{"compound": "Cu2UI8", "space_group": "C2/m", "method": "r2SCAN+rVV10", "avg. Bader charge (Cu) [e]": 0.39, "avg. Bader charge (U) [e]": 1.93, "avg. Bader charge (I) [e]": -0.34}
{"compound": "Zr3VIn2C2", "space_group": "P3m1", "method": "r2SCAN meta-GGA", "elastic tensor component C11 [GPa]": 249, "elastic tensor component C12 [GPa]": 63.3, "elastic tensor component C13 [GPa]": 60.9, "elastic tensor component C33 [GPa]": 233, "elastic tensor component C44 [GPa]": 82.4, "elastic tensor component C14 [GPa]": 3.2}
{"compound": "double perovskite Ba2TmSbO6", "method": "r2SCAN meta-GGA", "average electron effective mass [mₑ]": 0.40}
{"compound": "BaUTeO6", "space_group": "P-31c", "method": "r2SCAN meta-GGA", "Ba 5p PDOS per atom integrated over occupied states": 5.9, "barium 5p band centre (filled states only, valence band top at zero) [eV]": -11.14, "U 6d PDOS per atom integrated over occupied states": 1.7, "uranium 6d band centre (filled states only, valence band top at zero) [eV]": -3.85, "U 5f PDOS per atom integrated over occupied states": 2.5, "uranium 5f band centre (filled states only, valence band top at zero) [eV]": -2.15}